Compound; System; Theory; Remark; Energy of mixing from Al2SeS and Ga2SeS as such sheets [meV/atom]
ordered Al0.5Ga0.5Se0.5S0.5; two-dimensional structure; HSE06; doubtful: it includes the strain energy of another functional's geometry; -23.22